DFT results

crystal; system; functional; d_min(In–O), q = +2 [Å]; In displacement from the ideal lattice site, charge state +2 [Å]; d_min(In–O), q = +1 [Å]; In displacement from the ideal lattice site, charge state +1 [Å]; d_min(In–O), q = -1 [Å]; In displacement from the ideal lattice site, charge state -1 [Å]
anatase TiO₂; In on the Ti site; HSE06; 2.04; 0.09; 2.05; 0.12; 2.07; 0.00